{"compound": "HfZrO4", "space_group": "Pc", "system": "La on Zr's site next to Ta on Hf's site, an ordered alloy, in its lowest form at each charge", "method": "r2SCAN meta-GGA", "remark": "not checked against measurements", "defect relaxation volume for q = 0 [Å³]": 10.4, "strain derivative of the formation energy in charge state 0 under tensile biaxial strain in the (001) plane [meV/%]": -191, "formation energy change per unit tensile strain under [100] uniaxial stress, defect charge 0 [meV/%]": -54}
{"compound": "gallium(III) nitride", "system": "Cd substituting for Ga next to Ge substituting for Ga (Cd(Ga)–Ge(Ga)), ground-state structure at each charge state q", "method": "DD-r²SCAN", "remark": "not checked against measurements", "defect relaxation volume for q = 0 [Å³]": 7.1, "strain derivative of the formation energy in charge state 0 under tensile biaxial strain in the (001) plane [meV/%]": -147, "lowest slope of formation energy vs. tensile strain among defect orientations, uniaxial stress along [100], charge 0 [meV/%]": -58, "maximum ∂E_form/∂ε over orientations, uniaxial tension along [100] with lateral relaxation, charge state 0 [meV/%]": -44}
{"compound": "monoclinic gallia", "system": "Cd substituting for Ga (Cd(Ga)), ground-state structure at each charge state q", "method": "HSE06 hybrid DFT", "remark": "not checked against measurements", "Ω_rel for q = +1 with EF at the valence-band maximum [Å³]": 8.5, "ΔV_rel (q = +1, EF = EC) [Å³]": 15.9}
{"compound": "gallium(III) arsenide", "system": "Pd substituting for Ga (Pd(Ga)), ground-state structure at each charge state q", "method": "DD-r²SCAN", "remark": "the spin is unsure", "Ω_rel for q = +1 with EF at the valence-band maximum [Å³]": 0.3, "ΔV_rel (q = +1, EF = EC) [Å³]": 18.6, "minimum dE_f/dε over defect orientations for biaxial tensile strain in the (001) plane, q = +1, EF at the VBM [meV/%]": -63, "maximum dE_f/dε over defect orientations for biaxial tensile strain in the (001) plane, q = +1, EF at the VBM [meV/%]": 29, "strain sensitivity of the defect formation energy under [110] uniaxial tensile stress, signed minimum over orientations (q = +1, Fermi level at VBM) [meV/%]": -31, "max ∂E_form/∂ε for [110] uniaxial stress, tension positive, maximum taken over orientations, charge state q = +1, εF = VBM [meV/%]": 14}
{"compound": "alpha-Al2O3", "space_group": "R-3c", "system": "Hf on Al's site next to Hf on Al's site, in its lowest form at each charge", "method": "HSE06 hybrid DFT", "remark": "the spin is unsure; not checked against measurements", "defect relaxation volume for q = 0 [Å³]": 23.3}
{"compound": "HfSiO4", "space_group": "I41/amd", "system": "interstitial Zn, in the lowest form on its migration path", "method": "r2SCAN meta-GGA", "remark": "not checked against measurements", "defect relaxation volume for q = 0 [Å³]": 12.7}
{"compound": "boron nitride", "space_group": "F-43m", "system": "F substituting for N next to a N-site vacancy (F(N)–V(N)), minimum-energy geometry along the jump path", "method": "r2SCAN meta-GGA", "remark": "the pair may not be bound; a rival form or path lies close; not checked against measurements", "Ω_rel for q = +3 with EF at the valence-band maximum [Å³]": 3.9, "ΔV_rel (q = +3, EF = EC) [Å³]": 5.5}
{"compound": "4H-carborundum", "system": "Mg substituting for Si next to the O interstitial (Mg(Si)–Oᵢ), ground-state structure at each charge state q", "method": "HSE06 hybrid DFT", "remark": "not checked against measurements", "Ω_rel for q = -2 with EF at the valence-band maximum [Å³]": 17.3, "ΔV_rel (q = -2, EF = EC) [Å³]": 16.6, "gradient of formation energy against tensile biaxial strain, (001) plane, charge -2, p-type limit (EF at VBM) [meV/%]": -442, "strain sensitivity of the defect formation energy under [100] uniaxial tensile stress, signed minimum over orientations (q = -2, Fermi level at VBM) [meV/%]": -266, "max ∂E_form/∂ε for [100] uniaxial stress, tension positive, maximum taken over orientations, charge state q = -2, εF = VBM [meV/%]": -117}
{"compound": "cubic yttrium(III) oxide", "space_group": "Ia-3", "system": "S substituting for O next to an O-site vacancy (S(O)–V(O)), minimum-energy geometry along the jump path", "method": "GGA-PBEsol", "remark": "a rival form or path lies close; not checked against measurements", "Ω_rel for q = +2 with EF at the valence-band maximum [Å³]": 10.4, "ΔV_rel (q = +2, EF = EC) [Å³]": 18.6}
{"compound": "monoclinic hafnium dioxide", "system": "Sn substituting for Hf next to Y substituting for Hf (Sn(Hf)–Y(Hf)), ground-state structure at each charge state q", "method": "DD-r²SCAN", "remark": "not checked against measurements", "Ω_rel for q = +1 with EF at the valence-band maximum [Å³]": 9.9, "ΔV_rel (q = +1, EF = EC) [Å³]": 11.1}
{"compound": "C", "space_group": "Fd-3m", "system": "S on C's site next to a vacancy of C, in its lowest form at each charge", "method": "r2SCAN meta-GGA", "Ω_rel for q = -1 with EF at the valence-band maximum [Å³]": 3.0, "ΔV_rel (q = -1, EF = EC) [Å³]": 2.2, "gradient of formation energy against tensile biaxial strain, (001) plane, charge -1, p-type limit (EF at VBM) [meV/%]": -153, "strain sensitivity of the defect formation energy under [110] uniaxial tensile stress, signed minimum over orientations (q = -1, Fermi level at VBM) [meV/%]": -202, "max ∂E_form/∂ε for [110] uniaxial stress, tension positive, maximum taken over orientations, charge state q = -1, εF = VBM [meV/%]": 51}
{"compound": "Cu2O", "space_group": "Pn-3m", "system": "Na on Cu's site next to Zn on Cu's site, in its lowest form at each charge", "method": "HSE06 hybrid DFT", "remark": "not checked against measurements", "Ω_rel for q = +1 with EF at the valence-band maximum [Å³]": 10.5, "ΔV_rel (q = +1, EF = EC) [Å³]": 14.4, "minimum dE_f/dε over defect orientations for biaxial tensile strain in the (001) plane, q = +1, EF at the VBM [meV/%]": -25, "maximum dE_f/dε over defect orientations for biaxial tensile strain in the (001) plane, q = +1, EF at the VBM [meV/%]": -22, "strain sensitivity of the defect formation energy under [110] uniaxial tensile stress, signed minimum over orientations (q = +1, Fermi level at VBM) [meV/%]": -26, "max ∂E_form/∂ε for [110] uniaxial stress, tension positive, maximum taken over orientations, charge state q = +1, εF = VBM [meV/%]": 10}
{"compound": "AlZr₃", "space_group": "Pm-3m", "system": "C interstitial next to an Al-site vacancy (Cᵢ–V(Al))", "method": "r2SCAN meta-GGA", "remark": "probably only metastable against splitting into two defects", "relaxation volume in a 216-site supercell [Å³]": 5.5, "separation between the defect atom and its nearest Al neighbour [angstrom]": 2.11, "distance from the C defect atom to the center of the vacant site [angstrom]": 2.26, "Bader net charge of the carbon atom forming the defect [e]": -2.28}
{"compound": "alpha-quartz SiO2", "space_group": "P3221", "system": "Al on Si's site next to C on O's site, in its lowest form at each charge", "method": "HSE06 hybrid DFT", "remark": "depends on the cell's size; not checked against measurements", "Ω_rel for q = +1 with EF at the valence-band maximum [Å³]": -3.5, "ΔV_rel (q = +1, EF = EC) [Å³]": 13.4, "gradient of formation energy against tensile biaxial strain, (001) plane, charge +1, p-type limit (EF at VBM) [meV/%]": -50, "strain sensitivity of the defect formation energy under [100] uniaxial tensile stress, signed minimum over orientations (q = +1, Fermi level at VBM) [meV/%]": -107, "max ∂E_form/∂ε for [100] uniaxial stress, tension positive, maximum taken over orientations, charge state q = +1, εF = VBM [meV/%]": 74}
{"compound": "aluminium nitride", "system": "Ca substituting for Al next to Zr substituting for Al (Ca(Al)–Zr(Al)), ground-state structure at each charge state q", "method": "DD-r²SCAN", "remark": "not checked against measurements", "defect relaxation volume for q = 0 [Å³]": 20.5, "strain derivative of the formation energy in charge state 0 under tensile biaxial strain in the (001) plane [meV/%]": -542, "formation energy change per unit tensile strain under [100] uniaxial stress, defect charge 0 [meV/%]": -193}
{"compound": "cubic zinc(II) sulfide", "system": "Ti substituting for Zn (Ti(Zn)), ground-state structure at each charge state q", "method": "r2SCAN meta-GGA", "remark": "not checked against measurements", "Ω_rel for q = +1 with EF at the valence-band maximum [Å³]": 8.7, "ΔV_rel (q = +1, EF = EC) [Å³]": 18.1, "minimum dE_f/dε over defect orientations for biaxial tensile strain in the (001) plane, q = +1, EF at the VBM [meV/%]": -41, "maximum dE_f/dε over defect orientations for biaxial tensile strain in the (001) plane, q = +1, EF at the VBM [meV/%]": -20, "strain sensitivity of the defect formation energy under [110] uniaxial tensile stress, signed minimum over orientations (q = +1, Fermi level at VBM) [meV/%]": -21, "max ∂E_form/∂ε for [110] uniaxial stress, tension positive, maximum taken over orientations, charge state q = +1, εF = VBM [meV/%]": -10}
{"compound": "rutile germanium oxide", "space_group": "P4₂/mnm", "system": "Sc substituting for Ge (Sc(Ge)), ground-state structure at each charge state q", "method": "r2SCAN meta-GGA", "remark": "not checked against measurements", "Ω_rel for q = -1 with EF at the valence-band maximum [Å³]": 9.0, "ΔV_rel (q = -1, EF = EC) [Å³]": 0.8, "gradient of formation energy against tensile biaxial strain, (001) plane, charge -1, p-type limit (EF at VBM) [meV/%]": -146, "formation energy strain slope, uniaxial tension ∥ [100], q = -1, EF − E_VBM = 0 [meV/%]": -39}
{"compound": "CuAu-I ordered In₀.₅Ga₀.₅As", "system": "Pd substituting for Ga (Pd(Ga)), alloy with ordered site occupancies, energetically preferred defect structure taken separately for each charge", "method": "DD-r²SCAN", "remark": "the spin is unsure; not checked against measurements", "defect relaxation volume for q = 0 [Å³]": -2.4, "strain derivative of the formation energy in charge state 0 under tensile biaxial strain in the (001) plane [meV/%]": -83, "formation energy change per unit tensile strain under uniaxial stress along [100] (tetragonal axes), lowest value over orientations, q = 0 [meV/%]": -77, "maximum strain derivative of the defect formation energy over orientations, uniaxial tension along [100] of the tetragonal cell, charge state 0 [meV/%]": -5}
{"compound": "A-lanthanum(III) oxide", "system": "Pt interstitial (Ptᵢ), minimum-energy geometry along the jump path", "method": "r2SCAN meta-GGA", "remark": "a rival form or path lies close; not checked against measurements", "Ω_rel for q = +2 with EF at the valence-band maximum [Å³]": 28.2, "ΔV_rel (q = +2, EF = EC) [Å³]": 28.8}
{"compound": "aluminium arsenide", "system": "Si substituting for Al next to Si substituting for Al (Si(Al)–Si(Al)), ground-state structure at each charge state q", "method": "r2SCAN meta-GGA", "remark": "not checked against measurements", "defect relaxation volume for q = 0 [Å³]": -5.1, "lower bound over defect orientations of the formation energy change per unit tensile biaxial strain in the (001) plane, defect charge 0 [meV/%]": 10, "upper bound over defect orientations of the formation energy change per unit tensile biaxial strain in the (001) plane, defect charge 0 [meV/%]": 33, "lowest slope of formation energy vs. tensile strain among defect orientations, uniaxial stress along [110], charge 0 [meV/%]": -21, "maximum ∂E_form/∂ε over orientations, uniaxial tension along [110] with lateral relaxation, charge state 0 [meV/%]": 35}
{"compound": "TiAlN2", "space_group": "I41/amd", "system": "interstitial Cl, most stable site, Cl takes a site of N and pushes that atom out, Cl next to 3 Al and 3 Ti and 5 N, host N displaced off the lattice sites", "method": "r2SCAN meta-GGA", "remark": "rough, from a coarse k-mesh", "defect relaxation volume [Å³]": 22.2}
{"compound": "MoSi2", "space_group": "I4/mmm", "system": "B migration by the interstitial mechanism, at the highest saddle for diffusion in three dimensions, B next to 4 Si and 2 Mo, host Si displaced off the lattice sites", "method": "r2SCAN meta-GGA", "remark": "rough, from a coarse k-mesh", "defect relaxation volume [Å³]": 10.8}
{"compound": "bixbyite indium sesquioxide", "space_group": "Ia-3", "system": "Mg substituting for In next to Zn substituting for In (Mg(In)–Zn(In)), ground-state structure at each charge state q", "method": "r2SCAN meta-GGA", "remark": "not checked against measurements", "defect relaxation volume for q = 0 [Å³]": -7.9, "lower bound over defect orientations of the formation energy change per unit tensile biaxial strain in the (001) plane, defect charge 0 [meV/%]": 44, "upper bound over defect orientations of the formation energy change per unit tensile biaxial strain in the (001) plane, defect charge 0 [meV/%]": 161, "lowest slope of formation energy vs. tensile strain among defect orientations, uniaxial stress along [110], charge 0 [meV/%]": 9, "maximum ∂E_form/∂ε over orientations, uniaxial tension along [110] with lateral relaxation, charge state 0 [meV/%]": 83}
{"compound": "magnesia", "system": "Be interstitial (Beᵢ), minimum-energy geometry along the jump path", "method": "HSE06 hybrid DFT", "remark": "not checked against measurements", "Ω_rel for q = +2 with EF at the valence-band maximum [Å³]": 11.1, "ΔV_rel (q = +2, EF = EC) [Å³]": 31.7}